Q: What does r2SCAN+rVV10 give for a single Na adatom on free-standing pristine graphene under 2% biaxial tensile strain (where it lands) (remark: the spin state depends on the k-mesh)?
A: The Hirshfeld moment of Na is 0.00 μB and the net spin moment is 0.0 μB.